Computed values

We ran vdW-DF-C09 on Hf2CN4 in P-3m1, trigonal and found that its formation energy is -1.43 eV/atom. When Zr4Zn2ON in Amm2, orthorhombic is calculated with PBEsol, the formation energy is -1.30 eV/atom. We ran vdW-DF3-opt2 on ordered CdSnP0.5Sb1.5 in C2, monoclinic and found that its formation energy is -0.01 eV/atom. We ran LDA on Cd3HgZn2Te6 in P3m1, trigonal and found that its formation energy is -0.30 eV/atom. We ran LDA on a sheet of HfTaS2Se2 in Cm, monoclinic (layer number N = 1) (remark: doubtful: it includes the strain energy of another functional's geometry) and found that its formation energy is -1.17 eV/atom. We ran RPA@r2SCAN on Al2SiGeO6 in P31m and found that its formation energy is -2.78 eV/atom. We ran MACE-MPA-0 (machine-learned potential) on Ti6Co5Ni3Zn2 in Pm, monoclinic and found that its formation energy is -0.39 eV/atom. When TaTi4Pt3 in Cmmm, orthorhombic is calculated with HSE06 (remark: doubtful: it includes the strain energy of another functional's geometry), the formation energy is -0.73 eV/atom. When a sheet of NbMoS4 in Pmmn (1 layer) is calculated with MS-PBEl (remark: doubtful: it includes the strain energy of another functional's geometry), the formation energy is -0.90 eV/atom. We ran r2SCAN+D3(BJ) on ZrSn3Se6Te2 in P1, triclinic (remark: doubtful: it includes the strain energy of another functional's geometry) and found that its formation energy is -0.56 eV/atom. When Mg3SnSTe3 in Cm, monoclinic is calculated with HSE06, the formation energy is -0.84 eV/atom. We ran HSE06 on ZrTiWTe6 in P312, trigonal (remark: doubtful: it includes the strain energy of another functional's geometry) and found that its formation energy is -0.54 eV/atom. When Cs2MgBr4 in I4/mmm is calculated with MACE-MPA-0+D3(BJ) (machine-learned potential), the formation energy is -1.98 eV/atom. We ran PBEsol on Y3ScAl4 in P4/mmm and found that its formation energy is -0.44 eV/atom. When Ca2Sc2Sb2P in I4/mmm, tetragonal is calculated with HSE06 (remark: doubtful: it includes the strain energy of another functional's geometry), the formation energy is -1.19 eV/atom. We ran r2SCAN on Ir3Rh3TiAl in Fmmm and found that its formation energy is -0.59 eV/atom. When Rb2ZnGe in Cmcm, orthorhombic is calculated with PET-OMAD-S+D3(BJ) (machine-learned potential), the formation energy is -0.11 eV/atom. When Sb3AsSe6 in P2_1/m, monoclinic is calculated with rev-vdW-DF2 (remark: doubtful: it includes the strain energy of another functional's geometry), the formation energy is -0.16 eV/atom. We ran HSE06+D3(BJ) on ZrTe2S in P2_1/m, monoclinic (remark: doubtful: it includes the strain energy of another functional's geometry) and found that its formation energy is -1.05 eV/atom. When Ga13C2 in R-3m, rhombohedral is calculated with PBEsol, the formation energy is 0.21 eV/atom. We ran AM05 on Sc3Rh2Pt in P4/mmm, tetragonal (remark: doubtful: it includes the strain energy of another functional's geometry) and found that its formation energy is -1.05 eV/atom. When Cu4SiGe in Imma is calculated with LDA (remark: doubtful: it includes the strain energy of another functional's geometry), the formation energy is 0.04 eV/atom. When a sheet of Ta2Pt3S2Se8 in C2/m, monoclinic (layer number N = 1) is calculated with rVV10, the formation energy is -0.38 eV/atom. When PbCdSn2Se4 in C2/m, monoclinic is calculated with r2SCAN, the formation energy is -0.52 eV/atom. When Nb2MoVS8 in Pmm2, orthorhombic is calculated with LDA (remark: doubtful: it includes the strain energy of another functional's geometry), the formation energy is -1.28 eV/atom. When PtPdNi2Si4 in Pm is calculated with LDA (remark: doubtful: it includes the strain energy of another functional's geometry), the formation energy is -0.62 eV/atom. When Nb5Co6Pt in Immm, orthorhombic is calculated with OFR2 (remark: doubtful: it includes the strain energy of another functional's geometry), the formation energy is -0.12 eV/atom. In the lab, FeSi2 (Cmce) shows a formation enthalpy of -81.9 kJ/mol. We ran optPBE-vdW on orthorhombic FeSi2 (remark: doubtful: it includes the strain energy of another functional's geometry) and found that its formation energy is -0.32 eV/atom. We ran rMS-RPBEl on Mo5Ag2 in I4/mmm, tetragonal (remark: doubtful: it includes the strain energy of another functional's geometry) and found that its formation energy is 0.28 eV/atom. When SrAu2ZnGa in I-4m2, tetragonal is calculated with PET-OMat-S (machine-learned potential), the formation energy is -0.56 eV/atom. When Sc4NbCo5 in P4/mmm, tetragonal is calculated with r2SCAN+rVV10 (remark: doubtful: it includes the strain energy of another functional's geometry), the formation energy is -0.29 eV/atom. We ran rVV10 on NiS6F2 in C2/m, monoclinic (remark: not the ground state) and found that its formation energy is -0.56 eV/atom.